DFT results

Cu-Ta compound CuTa [Cmcm, No. 63] / PET-MAD-S 1.6 (machine-learned potential) (remark: doubtful: it relaxed to a cell whose proportions differ from the given one's by over 8%) / volume: 15 Å³ per atom
ordered Hg$_{0.5}$Zn$_{0.5}$S$_{0.5}$Te$_{0.5}$ [P3m1, No. 156], under biaxial strain of -0.75% in the (0001) plane / Stillinger-Weber (force field) / volume: 26 Å³ per atom